DFT results

GW (G0W0@PBEsol) predicts that GeSiO4 (Cmmm) has a calculated smallest valence-to-conduction band gap at the same k-point of 5.727 eV.
PET-OMat-S (machine-learned potential) predicts that Ti6PtPd (P4/mmm, no. 123) has a mean atomic volume of 16.1 Å3/atom.
PBE+D3(BJ) predicts that PbZnTe2 (P-6m2, no. 187) has a reciprocal of the direction-averaged inverse hole effective mass of 0.448 m_e.
GLLB-SC gives Cd2SeSO8 (Amm2, no. 38) (under biaxial strain of +1.6% in the (001) plane, other dimensions fixed) a reciprocal of the direction-averaged inverse hole effective mass of 2.231 m_e.
Experiment gives PtFe (CuAuI type, P4/mmm) an ordered moment of 2.8 μB (for Fe, 300 K, atomically ordered). GGA-PBEsol predicts that PtFe (Pm-3m, no. 221) (remark: not the ground state) has a maximum spin magnetic moment on a single atom of 2.969 μB.
GGA-PBEsol gives PtCo2NiB4 (Pm) a mean atomic volume of 8.4 Å3/atom.
r2SCAN meta-GGA predicts that Sc4AlN5 (I4/mmm, no. 139) (at 7.5 GPa) has a softest optical mode frequency at q = 0 (negative if unstable) of 48.06 cm^-1.
r2SCAN meta-GGA predicts that Mo4AlC3 (P63/mmc, no. 194) has a mean atomic volume of 12.1 Å3/atom.
MACE-MPA-0 (machine-learned potential) gives WCoCu (P3112, no. 151) a heat of formation of 0.23 eV/atom.
SCAN gives WCo2Al (Fm-3m, no. 225) (AFM, alternating (110) planes) a net magnetic moment μ of 0.00 μB/atom.
RPBE predicts that Nb3MoN4 (P-6m2, no. 187) (remark: doubtful: it includes the strain energy of another functional's geometry) has a heat of formation of -0.96 eV/atom.
GGA-PBE gives HfCu5 (F-43m, no. 216) (at 10 GPa) an electronic density of states near the Fermi level (within about 0.2 eV) of 0.541 states/eV per atom.
PET-MAD-S 1.6 (machine-learned potential) predicts that Sn5STe4 (I4/mmm, no. 139) has a bulk modulus B of 40 GPa.
r2SCAN meta-GGA predicts that Ba2SrTi3O9 (Pm, no. 6) (remark: doubtful: it includes the strain energy of another functional's geometry) has a heat of formation of -3.44 eV/atom.
GGA-PBEsol predicts that WHf3O8 (C2/m, no. 12) (at the lattice parameters of WTi3O8) has an electronic density of states near the Fermi level (within about 0.4 eV) of 0.407 states/eV per atom.
GGA-PBEsol gives Pt3Ta2Se8 (Pbam, no. 55) (under biaxial strain of -3% in the (001) plane, other dimensions fixed) a calculated smallest valence-to-conduction band gap at the same k-point of 0.593 eV.
SevenNet-0 (machine-learned potential) predicts that Na3LiZn2S4 (Imm2, no. 44) (at 10 GPa) has a mean atomic volume of 16.5 Å3/atom.
r2SCAN meta-GGA predicts that In2AlP2As (P3m1, no. 156) (at 1.5 GPa) has a cell length a of 4.087 Å, a c lattice constant of 10.05 Å, a crystallographic density Dx of 4.494 g/cm^3, a mean nearest-neighbor separation of 2.462 Å, a shortest P–X distance (X in the first shell) of 2.344 Å and a maximum first-shell bond length around phosphorus of 2.547 Å.
GGA-PBEsol predicts that Mg2CdGe3O6 (Cm, no. 8) has a cell length a of 13.42 Å, a lattice constant b of 3.080 Å, a c lattice constant of 8.208 Å, a crystallographic density Dx of 4.707 g/cm^3, a mean nearest-neighbor separation of 1.950 Å and a lattice angle β of the conventional cell of 98.91 °.
DFT-LDA gives AgIn (Pm, no. 6) ((001) biaxial strain, ε = -0.8%) an electronic density of states near the Fermi level (within about 0.2 eV) of 0.297 states/eV per atom.
GGA-PBEsol gives rock-salt CaTe (Fm-3m) (+2% uniaxial strain along [001], other dimensions held) (remark: without LO-TO splitting) a maximum zone-center phonon frequency (no LO-TO splitting) of 163 cm^-1.
GGA-PBEsol gives SnSiO4 (I41md, no. 109) (remark: doubtful) a calculated bandgap energy of 2.35 eV.
GGA-PBE predicts that FeCo2Ni (P4/mmm, no. 123) has an electronic density of states near the Fermi level (within about 0.2 eV) of 0.837 states/eV per atom, a degree of spin polarisation around EF of -66.53 % and a maximum spin magnetic moment on a single atom of 2.681 μB.
GGA-PBEsol predicts that MgZn5Se3Te3 (P3m1) has an effective mass of electrons of 0.12 m_e.